crystal, symmetry, system, functional, remark, work function [eV]
PtAg, -, "(110) film, about 8 Å thick ({100} on the underlying cubic axes)", r2SCAN, -, 4.85
Co4Ir5(100) slab, No. 139, 7.8-Å-thick slab, optB88-vdW, not the ground state, 4.32
Pt8Hf(100) slab, No. 139, 8.4-Å-thick slab, r2SCAN, -, 5.31
AuLaAs, -, "thin (11-20)-oriented layer, thickness: approx. 9 Å, indexing: ordered cell, substitution: Cu for outermost Au", HSE06, doubtful: this k-mesh is coarse for a metal, 3.19
InPd7(100) slab, No. 139, 3.9-Å-thick slab, r2SCAN, -, 5.00
CuAl2-type Ta2Ni, I4/mcm, "(100) surface, 12.3 Å film", PBEsol, -, 3.83
MoTa3(010) slab, No. 11, 9.2-Å-thick slab, LDA, -, 4.91
Sc2C, P-3m1, "(10-10) surface, 11.4 Å film", HSE06, -, 2.88
Co2Ir3W, -, "thin (110)-oriented layer, thickness: approx. 8 Å, indexing: ordered cell, substitution: Ru for outermost Co", BEEF-vdW, doubtful, 4.93
Au2Pd2V(110) slab, No. 139, 3.9-Å-thick slab, MS-B86bl, -, 4.82
Rh8Cr(110) slab, No. 139, 11.3-Å-thick slab, PBEsol, -, 5.03
Ag4Mg2Sr(100) slab, No. 139, 10.7-Å-thick slab, HSE06, -, 3.79
Al2Pd(110) slab, No. 225, 14.6-Å-thick slab, rMGGAC, -, 4.42
HfSeTe, C2/m, "sheet, 2 layers", LDA, -, 5.14
MoV2S6, No. 12, "2D sheet, 1 layer thick", HSE12s, -, 5.81
PtCaP(11-20) slab, No. 187, 16.1-Å-thick slab, PBEsol, -, 3.98